Crystal; Symmetry; System; Method; Remark; Most positive stable charge [e]; Lowest stable charge state [e]
InAlP2; P-4m2; Ni on In's site; DFT-HSE06; this method missed its lab check; 0.00; -2